orthorhombic chromium(III) vanadate [Cmcm]
functional: r2SCAN+U
shear modulus G: 63 GPa
elastic modulus (E): 159 GPa

AgFeO(SeO$_3$) [P2$_1$/c]
functional: r2SCAN+U+rVV10
calculated density: 5.84 g/cm³
decomposition energy (negative if stable): 73 meV/atom